{"compound": "AlInN₂", "system": "(112̄0)-oriented slab, about 8 Å thick (on the ordered crystal's own axes), with Y for the outermost In", "method": "DFT-PBE", "electron affinity (EA) [eV]": 1.77}
{"compound": "YN", "space_group": "P6₃/mmc, No. 194", "system": "point defect C_N, 1 in 24", "method": "AM05", "remark": "doubtful: it includes the strain energy of another functional's geometry", "substitutional energy [eV]": 4.62}
{"compound": "GaSe", "system": "point defect Se_Ga⁰ in a sheet, 36-atom cell", "method": "DFT-PBEsol", "net spin magnetization integrated over the cell [μB]": 1, "maximum spin magnetic moment on a single atom [μB]": 0.178}
{"compound": "hexagonal La₂O₃", "system": "point defect Sr_La, 1 in 12", "method": "DFT (r2SCAN)", "length of lattice vector a [Å]": 3.943, "unit cell dimension c [Å]": 6.108, "avg. dopant–NN distance (7 neighbors) [Å]": 2.626, "atomic volume change ΔΩ/Ω_0 [%]": 0.390}
{"compound": "CoFeReTi", "space_group": "P4mm, No. 99", "system": "(110) surface plane, 6.2 Å film", "method": "DFT (LDA)", "surface energy σ [J/m^2]": 2.83}
{"compound": "dhcp Co", "system": "(0001) surface plane, 13.9 Å film", "method": "AM05", "electronic DOS in a window of about ±0.2 eV centered on the Fermi energy [states/eV per atom]": 0.879, "degree of spin polarisation around E_F [%]": -60.97, "maximum spin magnetic moment on a single atom [μB]": 1.653}
{"compound": "In₅Mg", "space_group": "P6̄2m, No. 189", "system": "(101̄0) surface plane, 15.1 Å film", "method": "DFT-PBE", "surface energy σ [J/m^2]": 0.35}
{"compound": "Zr₂CS MAX phase", "space_group": "P6₃/mmc, No. 194", "system": "point defect V_C⁰, 32-atom cell, from the pure elements", "method": "DFT (r2SCAN)", "defect formation energy [eV]": 3.46}
{"compound": "TaHfN₂", "space_group": "P6̄m2, No. 187", "system": "(112̄0) surface plane, 4.6 Å film", "method": "DFT-PBE", "surface energy σ [J/m^2]": 2.31}
{"compound": "ScYP₂O₈", "space_group": "I4̄m2, No. 119", "method": "DFT-PBE", "m_h* (harmonic average over directions) [mₑ]": 2.710, "Hill-averaged shear modulus G_H [GPa]": 62.96, "Hill-averaged Young's modulus [GPa]": 164.6, "maximum zone-centre vibrational frequency of the computational cell [1/cm]": 1048, "ν_H": 0.307, "v_L (polycrystal) [km/s]": 7.618}
{"compound": "CdHgSTe", "space_group": "R3m, No. 160", "system": "(112̄0) surface plane, 6.6 Å film", "method": "DFT-PBEsol", "calculated direct gap E_g,dir [eV]": 1.228}
{"compound": "GaB₅N₅P", "space_group": "P3m1, No. 156", "system": "point defect V_B⁰ (site 1 of 5), 48-atom cell, from the pure elements", "method": "SevenNet-0 (machine-learned potential)", "defect formation energy [eV]": -0.21}